Computed values

dissociation of adsorbed HCOOH into COOH* and H* on Ru(0001) bearing 1.3 2,3-dimethyl-1,3-butadiene per nm², 1.59 nm² cell, dmbd: 2,3-dimethylbutadiene by r2SCAN+rVV10//rev-vdW-DF2 (remark: the same calculation in rev-vdW-DF2 missed its lab check on clean surfaces' barriers; any barrier to entering the layer is left out) => energy of the transition state relative to the gas-phase reactant -0.86 eV
breakup of surface-bound CH3OH into adsorbed CH3 and OH fragments on the (321) face of molybdenum already carrying 1.2 C6H6 per square nanometer, surface cell area 1.67 nm² by rev-vdW-DF2 (remark: this method missed its lab check on clean surfaces' barriers; any barrier to entering the layer is left out) => energy of the transition state relative to the gas-phase reactant -0.19 eV